DFT results

crystal & case & method & remark & result \\
\hline
amorphous HfO$_{2}$ bearing 6.7 OH groups per square nanometer & surface O atom (bonded to 3 Hf, and to Hf of the adsorbate; 3.6 Å below the adsorbate-free surface's top heavy atom; one of 2 alike) beside intact adsorbed Hf(OMe)4, coverage 0.84 per nm² & r2SCAN ΔSCF on r2SCAN+rVV10 geometries & its lab check passed, but had no case like this; one small patch, and a learned potential made the glass & O 1s core ionization energy (relative to the vacuum level of the surface with no adsorbate, calibrated using one experimental peak) 534.75 eV; O 1s binding energy shift relative to the substrate peak 0.40 eV; ΔBE_initial(O 1s) vs. substrate peak 0.33 eV; final-state component of the O 1s CLS (referenced to the substrate line) 0.07 eV \\
amorphous Al$_{2}$O$_{3}$ bearing 7.2 OH groups per square nanometer & surface O atom (bonded to 2 Al, and to Al of the adsorbate; accepting an H bond from O; 1.3 Å below the adsorbate-free surface's top heavy atom) beside reacted Al(NMe2)3 (turned into C6H19AlN3 (with H from the slab, on Al and O)), coverage 0.90 per nm² & PBEsol ΔSCF on r2SCAN+rVV10 geometries & its lab check passed, but had no case like this; one small patch, and a learned potential made the glass; the surface is metastable, as it has a lower form; other products may be lower & O 1s core ionization energy (relative to the vacuum level of the surface with no adsorbate, calibrated using one experimental peak) 536.22 eV; O 1s binding energy shift relative to the substrate peak 0.18 eV \\